Task: estimate the HSE06 ΔSCF on r2SCAN+rVV10 geometries result for a surface Hf atom (bonded to 4 O, 2 F and H; 1.1 Å below the adsorbate-free surface's top heavy atom) beside intact adsorbed B2H6 on fluorinated (001) surface of monoclinic HfO2 with a bridging F coverage of 7.6 nm⁻² (coverage 0.95 per nm²) (remark: its lab check passed, but had no case like this; one of several forms of this termination; the surface is metastable, as it has a lower form; at best metastable, as a reacted form is lower; less sure for a transition metal in a compound).
Answer: Hf 4f7/2 relative binding energy (substrate line set to zero) 0.17 eV